First-principles data

Q: What does HSE06-D3(BJ)//r²SCAN+rVV10 give for the reaction O-WCl4* + H2 → O-WHCl3* + HCl (co-reactant's ligand exchange; following O-H* + WCl5 → O-WCl4* + HCl; the grafted W is bonded to one O and one OH of the surface) on silanol-terminated SiO2(101) in the α-cristobalite structure, α_OH = 4.9 OH/nm² (single silanols only) (1.63 nm² slab cell) (remark: not checked against measurements)?
A: The reactant adsorption energy (negative if bound) is -0.11 eV, the overall reaction energy, from separated reactants to separated products is 0.80 eV, the energy of reaction from isolated reactants to isolated products, at the best site identified is 0.87 eV, the energy of reaction from isolated reactants to adsorbed products, before any product desorbs is 0.55 eV and the product desorption energy is 0.26 eV.